Computed values

ordered SnS0.5Se0.5Te (space group P3m1, #156), constrained to the Pt2SSeTe2 lattice by rev-vdW-DF2 → electronic density of states near the Fermi level (within about 0.2 eV) 0.426 states/eV per atom
rhombohedral Sb, +1% [11-20] uniaxial strain by DFT (PBE) (remark: doubtful: the average over energy may be far from the value at the Fermi level itself, and can even change the other way) → electronic density of states near the Fermi level (within about 0.2 eV) 0.063 states/eV per atom
Sn2GeTe3 (space group P-3m1, #164), +2.4% strain along the [1-100] axis, no transverse cell relaxation by DFT (PBEsol) → E_strained − E_unstrained 3.912 meV/atom, tension-positive uniaxial stress 1.803 GPa
GdGaO3 (space group R3c, #161) by DFT (PBE) → formation energy -2.60 eV/atom
Ga5AlP4As2 (space group P3m1, #156), +1.6% [11-20] uniaxial strain by DFT (PBE) → volume 22.3 Å³/atom
V2CrTa3C6 (space group C2/m, #12), under biaxial strain of +2.4% in the (100) plane by DFT (PBEsol) → electronic density of states near the Fermi level (within about 0.4 eV) 0.479 states/eV per atom, electron spin polarization in an energy window around EF 9.88 %, highest spin moment of any atom 1.624 μ_B, ⟨σ∥⟩ (tension positive) 14.68 GPa
RhCo3Si4 (space group R3, #146) by MACE-MPA-0 (machine-learned potential) → elastic stiffness constant C44 118.0 GPa, Poisson's ratio νH in the Hill approximation 0.291, longitudinal wave velocity of the polycrystalline aggregate 7.468 km s⁻¹, speed of sound (shear waves, polycrystal) 4.057 km s⁻¹, Debye temperature ΘD from the average sound velocity 597.9 K
ordered NbAs0.5P0.5 (space group Imm2, #44) by MACE-MPA-0 (machine-learned potential) → formation energy -0.81 eV/atom
ZrSn2S6 (space group C2/m), -1.5% biaxial strain in the (001) plane by DFT-LDA → theoretical bandgap energy 0.64 eV
ordered HgS0.5Se0.5 (space group P3m1, #156) by PET-OMAD-S (machine-learned potential) → frequency of the lowest Γ-point optical mode (negative values denote imaginary frequencies) 19.63 cm^-1
TaVSi4 (space group P6222, #180) by PET-OMat-S (machine-learned potential) → bulk modulus K 178 GPa
B4N3Sb (space group P-6m2, #187) by r²SCAN+D3(BJ) (remark: doubtful: it includes the strain energy of another functional's geometry) → formation energy 1.18 eV/atom
fcc Ni, under biaxial strain of -1.5% in the (001) plane by DFT (PBE) → electronic density of states near the Fermi level (within about 0.2 eV) 1.675 states/eV per atom, Fermi-surface average of vF 2.800 10⁵ m/s, electron spin polarization in an energy window around EF -79.88 %, highest spin moment of any atom 0.660 μ_B, E_strained − E_unstrained 4.486 meV/atom, ⟨σ∥⟩ (tension positive) -4.259 GPa [expt.: unstrained Ni (fcc, Fm-3m): ordered moment 0.6 μB (for Ni, 0 K, neutron diffraction)]
ZnCo3C (space group Pm-3m) by SCAN → magnetic moment 0.86 μB/atom
YLuTaNbO8 (space group P2, #3) by MACE-MPA-0 (machine-learned potential) → arithmetic mean of the Voigt and Reuss shear moduli 57.64 GPa, E_VRH 150.0 GPa, Poisson's ratio νH in the Hill approximation 0.301, longitudinal wave velocity of the polycrystalline aggregate 5.226 km s⁻¹, speed of sound (shear waves, polycrystal) 2.787 km s⁻¹, Debye temperature ΘD from the average sound velocity 400.3 K
AlB3N2P2 (space group P-6m2) by rev-vdW-DF2 → lattice constant a 3.064 Å, c 13.24 Å, mass per unit volume 2.304 g/cm³, avg. NN distance rNN 1.770 Å